DFT results

amorphous HfO$_{2}$ with 6.7 OH/nm², H2O adsorbed on a full inhibitor layer of butyl(dimethylamino)dimethylsilane (bound by SiMe2(nBu)(NMe2) + H* → SiC6H15* + C2H7N; 2.5 per nm²), 1.19 nm² cell | transition-state theory on r2SCAN+rVV10 (remark: this method missed its lab check on layers' densities and losses; one patch of a glass that a learned potential made) | Arrhenius activation energy of molecular desorption (250 °C) 1.01 eV | log10 of the prefactor of molecular desorption in s⁻¹ (250 °C) 16.8 | log10 of the rate constant of molecular desorption in s⁻¹ (150 °C) 4.7 | log10 of the rate constant of molecular desorption in s⁻¹ (250 °C) 7.1 | log10 of the rate constant of molecular desorption in s⁻¹ (350 °C) 8.6 | log10 of the rate constant of molecular desorption in s⁻¹ (450 °C) 9.7